formula	symmetry	method	atomic volume [Å^3/atom]
PbGa$_2$Br$_2$Cl$_2$	C2/m	r2SCAN+rVV10	30.4
CsLaTeBr$_2$	Cmcm	r2SCAN+rVV10	41.6
Ni14RhGa	Amm2	r²SCAN	10.9
LuYCr$_2$O$_8$	F222	r2SCAN+U	12.9
C$_{14}$H$_{17}$BrN$_2$	P2$_1$	r2SCAN+rVV10	9.6
Rb2PaIr3O12	R-3m	r²SCAN	15.6
Co$_2$NiIrGa$_4$	R$\bar{3}$m	r²SCAN	12.6
Sc$_3$Zr	Imm2	r²SCAN	24.3
Cu$_4$ZnSn	F$\bar{4}$3m	r²SCAN	13.8
AgBiSnSe$_3$	P2$_1$/m	r2SCAN+rVV10	26.2
SrLa$_3$Ti$_4$O$_{12}$	P1	r2SCAN+U	12.4
CsVMoO$_6$	P3	r²SCAN	16.9